First-principles data

- GeCl4 (C2/c, #15), at 3 GPa: B3PW91 calculated lowest direct bandgap 5.771 eV